Calculated properties

## Al9CoMoNb in #149, Zn on the Al site (site 3 of 4), 1-in-27 replacement
PBEsol results
DOS within ~0.4 eV of EF: 0.700 states/eV per atom

## Nb2RuIr9 in P4/mmm, neutral Ru vacancy, 48-atom cell
r2SCAN+SOC results
DOS within ~0.4 eV of EF: 0.664 states/eV per atom

## Ir3ScB2 in #191, Mg on the Sc site, x_Mg = 11.1%
r2SCAN results
remark: doubtful: the cells may differ in a second way, such as a distortion that only some of them made, so their differences needn't come from the stated change
DOS within ~0.4 eV of EF: 0.300 states/eV per atom

## TaNbCoSi2 in Imm2
mBEEF results
DOS within ~0.4 eV of EF: 0.556 states/eV per atom
E_mix (ref. Nb2CoSi2 and Ta2CoSi2, both Immm): -1.108 meV per atom

## Sn5In4 in #12
r2SCAN results
shortest interatomic distance: 3.173 angstrom

## HgCd5O6 in #12, Au on the Cd site (site 2 of 3), 1-in-15 replacement
vdW-DF3-opt1 results
remark: doubtful: it includes the strain energy of another functional's geometry
substitution energy: 2.76 eV

## In8Hf5Y in #8, pair in the middle configuration
PBEsol results
DOS within ~0.4 eV of EF: 0.687 states/eV per atom

## A15 IrTi3, Mg on the Ir site, 1-in-8 replacement
PBEsol results
substitution energy: 3.20 eV

## MgNaAsO4 in #82, Si on the As site, 1-in-5 replacement
r2SCAN results
substitution energy: -2.08 eV

## LiNbF6 in R-3, O substituting for F, 4.17% O
PBEsol results
a-axis lattice constant: 5.503 angstrom
lattice constant c: 13.52 angstrom
mean dopant-site bond length (CN = 2): 1.994 angstrom
per-atom volume change ΔV/V0: -0.701 %

## BiSn2Cu3 in #194, (10-10)-oriented surface, 3.6 Å thick film
MACE-MPA-0 (machine-learned potential) results
surface energy per unit area: 0.45 J/m2

## Heusler AlFe2Mn in #225, (110)-oriented surface, 7.9 Å thick film
r2SCAN+rVV10 results
remark: not the ground state
DOS within ~0.2 eV of EF: 0.801 states/eV per atom
spin polarisation near the Fermi level: -37.41 %
largest on-site spin moment: 3.105 μ_B

## IrLaSbO in #129, (101)-oriented surface, 7.6 Å thick film
r2SCAN results
average nearest-neighbor distance ⟨dNN⟩: 2.423 angstrom
slab thickness between the outermost nuclei: 7.096 angstrom
shortest interatomic distance: 2.255 angstrom

## USeTe in #62, (110)-oriented surface, 7.3 Å thick film
PET-OMat-S (machine-learned potential) results
surface energy per unit area: 0.54 J/m2

## Ti3Nb3Ge4 in C2, Sn substituting for Ge (site 2 of 3), 1 in 12
HISS results
DOS within ~0.4 eV of EF: 0.288 states/eV per atom

## Ti4Zr2NbHfAs4 in #38
SCAN results
DOS within ~0.4 eV of EF: 0.574 states/eV per atom